According to GGA-PBEsol, monoclinic ordered Hf0.5Ti0.5Si (P21/m) has a density of states within about 0.2 eV of the Fermi level of 0.269 states/eV per atom.
At the GGA-PBEsol level, monoclinic Ag2PbSnS4 (C2/m) (-0.8% uniaxial strain parallel to [100]) shows a density of states within about 0.2 eV of the Fermi level of 0.216 states/eV per atom, an energy relative to the unstrained cell of 0.262 meV/atom and a uniaxial stress, positive in tension of -0.479 GPa.
According to GGA-PBE, Cu3Al5 (Pm) (-2.4% biaxial strain in the (001) plane) has a density of states within about 0.2 eV of the Fermi level of 0.288 states/eV per atom, an energy relative to the unstrained cell of 9.044 meV/atom and a mean in-plane stress, positive in tension of -4.079 GPa.
At the GGA-PBE level, trigonal FeMnNi (P3m1) shows a density of states within about 0.2 eV of the Fermi level of 1.252 states/eV per atom and a mean Fermi velocity of 2.844 10⁵ m/s.
At the LDA level, C15 Laves phase BaRh2 shows a density of states within about 0.2 eV of the Fermi level of 1.299 states/eV per atom.
At the r²SCAN level, monoclinic ordered Zr0.4Ti0.6N (C2/m) (+3% [001] uniaxial strain, lateral dimensions fixed) shows a density of states within about 0.2 eV of the Fermi level of 0.413 states/eV per atom, an energy relative to the unstrained cell of 12.59 meV/atom and a uniaxial stress, positive in tension of 12.96 GPa.
At the r²SCAN level, TaNbN (Cm) (+1.6% uniaxial strain along [100], other dimensions held) shows a density of states within about 0.2 eV of the Fermi level of 0.350 states/eV per atom, an energy relative to the unstrained cell of 4.767 meV/atom and a uniaxial stress, positive in tension of 7.271 GPa.
According to LAK, BiRuO3 (P4mm) has a density of states within about 0.2 eV of the Fermi level of 0.443 states/eV per atom.
At the rVV10 level, B2NSb (C2/m) (remark: doubtful) shows a density of states within about 0.2 eV of the Fermi level of 0.086 states/eV per atom.
At the GGA-PBEsol level, hexagonal hafnium nitride (P63/mmc) (+2.4% [0001] uniaxial strain, lateral dimensions fixed) shows a density of states within about 0.2 eV of the Fermi level of 0.281 states/eV per atom, an energy relative to the unstrained cell of 11.06 meV/atom and a uniaxial stress, positive in tension of 12.98 GPa.
At the revPBE+D3(BJ) level, rhombohedral lithium gallium telluride (R3m) (remark: doubtful) shows a density of states within about 0.2 eV of the Fermi level of 0.027 states/eV per atom.
According to GGA-PBEsol, monoclinic Nb2S5 (P2/m) (under 4 GPa pressure) has a density of states within about 0.2 eV of the Fermi level of 0.529 states/eV per atom and an enthalpy relative to the I4/mmm structure of -403.1 meV/atom.